Calculated properties

With TASK, we obtain for a neutral Pt monovacancy (V(Pt)) (site 1 of 3) in Ba2Pt4NiGe3 (P-4m2) (30-atom simulation cell) a density of states within about 0.4 eV of the Fermi level of 0.701 states/eV per atom.
Calculations on Ge substituting for Mn (Ge(Mn)) in L21 MnCo2Si (1/8 substitution) with AM05 (remark: doubtful: it includes the strain energy of another functional's geometry) yield a substitution energy of 0.4 eV.
With HSE06 hybrid DFT, we obtain for a neutral Hf vacancy in Ti2Al2Hf2C5 (R-3m) (33-atom cell, from the pure elements) (remark: doubtful: it includes the strain energy of another functional's geometry) a defect formation energy of 6.9 eV.
Calculations on VAs4 (C2/c) with r2SCAN meta-GGA yield a density of 6.030 g/cm³, a mean distance to the nearest neighbour of 2.435 Å, a lattice constant a of 5.657 Å, a lattice constant b of 11.66 Å, a lattice constant c of 6.243 Å and a β of the conventional cell of 110.3 °.